Calculations on Sr4SiAs4 (P-43n, #218) with r²SCAN+rVV10 yield a modulus of rigidity of 31 GPa and a Young modulus of 77 GPa.

Calculations on NaRhS2 (R-3m) with r²SCAN yield a magnetic moment per atom of 0.00 μB per atom.

Calculations on the (10-12) YGeAsO6 surface (P312, #149) with r²SCAN yield a surface energy per unit area of 1.36 J/m².

Calculations on CaB2O4 (Pbcn) with r²SCAN yield a modulus of rigidity of 41 GPa and a Young modulus of 106 GPa.